First-principles data

r2SCAN predicts that MoO3 (space group P63, hexagonal) has a lowest zone-centre optic mode frequency (negative when imaginary) of 155.4 1/cm.